rhombohedral Bi2Te3 [R-3m], Sn on Te's site, on the 6c site with 3 Bi + 2 Te neighbours at a mean 3.36 Å
functional: r2SCAN+rVV10
QTAIM charge of the Sn atom with the defect in the 0 charge state: 0.24 e
QTAIM charge of the Sn atom with the defect in the -1 charge state: 0.18 e
QTAIM charge of the Sn atom with the defect in the -2 charge state: 0.11 e

clean InAs(110) surface, reaction Sn (adatom) + In (top layer) → Sn (top layer) + In (adatom) (incorporation of an adatom), 1.57 nm² surface cell
functional: r2SCAN+rVV10
Bader charge of Sn as an adatom: 0.29 e
top-layer Sn Bader charge: 0.46 e